Within DFT (PBEsol), an As(S) center (site 1 of 4) in Cd1 Hg1 S1 Se1 (Cm) (1 in 8) (remark: doubtful) is found to have a cell spin magnetic moment of 0.333 μ_B and a maximum atom-resolved spin moment of 0.085 μ_B.